Simulation summary

Sr5GeAs2 (C2/c); r²SCAN; volume 33.5 Å³ per atom
xifengite (Fe5Si3); r²SCAN; density 6.61 g cm⁻³; energy relative to the most stable decomposition products 6 meV atom⁻¹; E_coh 4.91 eV atom⁻¹; DOS at E_F 0.56 per eV per atom [lab value: density 6.46 g/cm³ (Mn5Si3 type)]
Ta4Pt5Ge5 (I-4, No. 82); HSE; calculated energy band gap 1.67 eV
ZnCr2Te4 (Fd-3m, No. 227); r²SCAN; shear modulus 29 GPa; Young's modulus (Y) 75 GPa
Mg2Fe6Ni6As7 (10-11) surface (P-6, No. 174); r²SCAN; surface energy per unit area 1.09 J/m^2
WMn2B4 (Imm2, No. 44); r²SCAN; formation energy -0.34 eV atom⁻¹
BaHgSnTe4 (I222, No. 23); G0W0@r2SCAN (with r2SCAN's spin-orbit coupling added); calculated G0W0+SOC direct band gap 1.19 eV; calculated offset of the smallest direct gap above the band gap in G0W0 with SOC 0.47 eV
LaHfFe2 (P2/m, No. 10); r²SCAN; net spin moment 0.94 μB per atom